Computed values

Q: What does r2SCAN+rVV10 give for the reaction N-H* + Si2H6 → N-SiH2(SiH3)* + H2 (first ligand exchange) on NH2/NH-terminated β-Si3N4(0001) (6.0 and 6.0 nm⁻², respectively) (1.50 nm² cell)?
A: The H-H distance at the transition state (a bond that the reaction forms) is 1.25 Å, the Si-N distance at the transition state (a bond that the reaction forms) is 1.82 Å, the N-H distance at the transition state (a bond that the reaction breaks) is 1.16 Å, the Si-H distance at the transition state (a bond that the reaction breaks) is 2.01 Å and the lower bound on the transition state's imaginary frequency is 972 cm-1.